Calculated properties

Within DFT (PBEsol), ordered CsZnAs0.5P0.5 [C2/m] (remark: doubtful) is found to have an average electron effective mass of 0.33 m₀.
PbB2Se3S [C2] was studied in r2SCAN meta-GGA (remark: doubtful), where its average electron effective mass equals 0.82 m₀.
Within HSE06+D3(BJ), CaCdAsCl [R-3m] is found to have an average electron effective mass of 0.19 m₀.
Within HSEsol, Cd3HgZn2Te5Se [Cm] is found to have an average electron effective mass of 0.09 m₀.
BTeF [P3m1] was studied in rev-vdW-DF2 (remark: doubtful), where its average electron effective mass equals 0.38 m₀.
Within r2SCAN meta-GGA, AgIn2AsS2 [I-4m2] (remark: doubtful: the gap is so narrow that the bands may be inverted) is found to have an average electron effective mass of 0.05 m₀.
Within N12-SX, CdMn2TiO6 [R3] (remark: doubtful) is found to have an average electron effective mass of 3.03 m₀.
Within DFT-LDA, Ca2TiPbO6 [Fm-3m] is found to have an average electron effective mass of 0.39 m₀.
Within DFT (PBEsol), Ga2Al2BP5 [R3m] is found to have an average electron effective mass of 0.23 m₀.
Within LDA+U, Y2VAsO8 [I-4m2] is found to have an average electron effective mass of 2.11 m₀.
Within r2SCAN meta-GGA, Cs4RbAgO2Te [P4/mmm] is found to have an average electron effective mass of 0.53 m₀.
Li3BaSr2P3 [R32] was studied in GAM, where its average electron effective mass equals 0.13 m₀.
Within r2SCAN+D3(BJ)-ATM, ScAlPAs [R3m] is found to have an average electron effective mass of 1.65 m₀.
Rb2SrSnPbSe4 [Cm] was studied in DFT (PBEsol), where its average electron effective mass equals 0.31 m₀.
Within SOGGA, ordered BiSI0.75Cl0.25 [P3m1] is found to have an average electron effective mass of 0.71 m₀.
PdPtSn2S8 [P-1] was studied in rVV10 (remark: doubtful: it relaxed to a cell whose proportions differ from the given one's by over 8%), where its average electron effective mass equals 0.60 m₀.